Computed values

Calculations on Fr2CuAgS3O (Cm) with SCAN (remark: doubtful: it includes the strain energy of another functional's geometry) yield a ΔE_mix vs. Amm2 Fr2CuAgO4 and Amm2 Fr2CuAgS4 of 24.81 meV/atom.